Computed values

TiGeSi [F222, No. 22] / LAK / DOS near EF (about ±0.2 eV) 0.345 states/eV per atom
AlPdF6 [C2/m, No. 12] / vdW-DF3-opt2 / DOS near EF (about ±0.2 eV) 0.713 states/eV per atom
Pd3PtW2 [Pmm2, No. 25] / DFT-HSE06 / DOS near EF (about ±0.2 eV) 0.404 states/eV per atom
Ta2Si [P6_3/mmc, No. 194] / DFT-r2SCAN / DOS near EF (about ±0.2 eV) 0.684 states/eV per atom / orientationally averaged unscreened plasma frequency 5.104 eV / free-carrier plasma energy in the ab plane 5.028 eV / Drude plasma energy ħω_p along the c axis 5.253 eV / directionally averaged resistivity–mean free path product 9.728 10⁻¹⁶ Ω m² / bulk resistivity × MFP, basal plane 9.349 10⁻¹⁶ Ω m²
InPd [P2_13, No. 198] / vdW-DF3-opt2 / DOS near EF (about ±0.2 eV) 0.287 states/eV per atom
SnV2Ti [Ama2, No. 40] / DFT (LDA) / DOS near EF (about ±0.2 eV) 1.802 states/eV per atom
Sc2As [P-62m] / DFT-HSE06 (remark: doubtful: the average over energy may be far from the value at the Fermi level itself, and can even change the other way) / DOS near EF (about ±0.2 eV) 0.781 states/eV per atom
VMnF6 [R-3, No. 148] / r²SCAN+rVV10 (remark: doubtful: the run may have ended in a false, metastable or unconverged electronic or spin state) / DOS near EF (about ±0.2 eV) 0.497 states/eV per atom / near-EF spin polarization 100 %
CuBaP [P6_3/mmc, No. 194] / rSCAN / DOS near EF (about ±0.2 eV) 0.122 states/eV per atom
SnTe [Pnma, No. 62], at 4 GPa / DFT (LDA) / DOS near EF (about ±0.2 eV) 0.077 states/eV per atom
Sc2CuO [R3m, No. 160], biaxially strained by -3% in the (0001) plane / DFT-PBEsol / DOS near EF (about ±0.2 eV) 0.884 states/eV per atom / average vF 2.241 10⁵ m/s / strain energy 17.06 meV/atom / mean biaxial stress (tension positive) -6.562 GPa
Pb2Cd2P3Sb [C2, No. 5] / DFT (LDA) / DOS near EF (about ±0.2 eV) 0.025 states/eV per atom
MoTa3SiP3 [Amm2, No. 38] / DFT-r2SCAN / DOS near EF (about ±0.2 eV) 0.234 states/eV per atom
AgCu4Sr [F-43m, No. 216], keeping the SrPd4Ag lattice / rMGGAC / DOS near EF (about ±0.2 eV) 0.532 states/eV per atom
In3AlSbN3 [Pmm2] / MS2 (remark: doubtful) / DOS near EF (about ±0.2 eV) 0.124 states/eV per atom
ZnSc3O [P6_3/m, No. 176] / HISS / DOS near EF (about ±0.2 eV) 0.823 states/eV per atom
GaNi2Ta2 [Cmmm, No. 65] / DFT (LDA) / DOS near EF (about ±0.2 eV) 0.642 states/eV per atom
PbGe3Si6 [Imm2, No. 44] / DFT (LDA) / DOS near EF (about ±0.2 eV) 0.098 states/eV per atom
SnMoW [I4/mmm, No. 139], +1% (001) biaxial strain, out-of-plane dimension fixed / vdW-DF3-opt2 / DOS near EF (about ±0.2 eV) 0.364 states/eV per atom
CdSn3Se4 [P4/mmm], +3% shear strain between [100] and [001] / DFT (LDA) / DOS near EF (about ±0.2 eV) 0.119 states/eV per atom
GaCo3Sc2 [R-3m, No. 166] / HSE03 / DOS near EF (about ±0.2 eV) 0.549 states/eV per atom
Nb5Ru [P4/mmm] / DFT (LDA) / DOS near EF (about ±0.2 eV) 0.802 states/eV per atom
HfNi5 [Cmmm], +1.5% biaxial strain in the (100) plane / TASK (remark: doubtful: the average over energy may be far from the value at the Fermi level itself, and can even change the other way) / DOS near EF (about ±0.2 eV) 0.933 states/eV per atom
Mn2Ge2STe3 [R3m, No. 160] / r²SCAN+rVV10 (remark: not the ground state; doubtful) / DOS near EF (about ±0.2 eV) 0.030 states/eV per atom